Computed values

| compound | symmetry | system | theory | surface formation energy [J/m2] |
|---|---|---|---|---|
| Ti2Al | Pnma, No. 62 | (010) surface plane, 9.0 Å film | EAM (force field) | 1.22 |